Simulation summary

When MgAuSb [No. 194] is calculated with PBE, the net spin moment is 0.00 Bohr magnetons per atom. When NbOBr2 [C2] is calculated with r2SCAN+rVV10, the net spin moment is 0.00 Bohr magnetons per atom. We ran r2SCAN+rVV10 on K3Au2Hg [No. 63] and found that its net spin moment is 0.00 Bohr magnetons per atom. We ran r2SCAN on CsB(OH)4·2H2O [No. 114] and found that its net spin moment is 0.00 Bohr magnetons per atom.